First-principles data

gas-phase ion-pair formation e⁻ + Ag(allyl) → Ag⁺ + allyl⁻ + e⁻ by CCSD(T)//ωB97X-D3(BJ) (remark: not checked against measurements) → thermochemical threshold at 0 K 8.41 eV
an isolated pair of neutral Cd and W atoms, lowest electronic state found, head-on collision, by centre-of-mass energy by scalar-relativistic PBE0 (remark: not checked against measurements) → internuclear separation at closest approach for E = 300 eV 0.972 Å, internuclear separation at closest approach for E = 1000 eV 0.734 Å, internuclear separation at closest approach for E = 3000 eV 0.540 Å
amorphous InGaZnO_x (In/Ga/Zn molar ratio 1/4/1), Zn atom (neighbours O at 1.98, 2.02, 2.07, 2.09 and 2.26 Å; nearest metal Zn at 2.87 Å; 4.93 Å from the defect) at an O vacancy (charge +1; the missing O was bonded to 1 In and 2 Ga; nearest metals In at 1.4 Å, Ga at 1.8 Å, Ga at 3.2 Å, Ga at 3.3 Å and Ga at 3.4 Å) by LAK on r²SCAN geometries (remark: not checked against measurements; a learned potential made the glass; the isotropic part lacks core polarization; this form is never the stable one in HSE06) → A_iso(⁶⁷Zn) 12.9 MHz, smallest-magnitude ⁶⁷Zn A-tensor principal component 12.0 MHz, principal ⁶⁷Zn HFCC (middle in magnitude) 12.2 MHz, largest-magnitude principal component of the zinc-67 hyperfine interaction 14.5 MHz
reaction hfac* → CF3C(O)CC(CF3)O* + H* on Al-terminated θ-CuAl2(001), hfac: hexafluoroacetylacetonate by RPBE//rev-vdW-DF2 (remark: the surface itself rearranges; the saddle has no imaginary mode on a rigid slab; a much lower path may exist) → energy barrier for the surface reaction from the adsorbed initial state 2.04 eV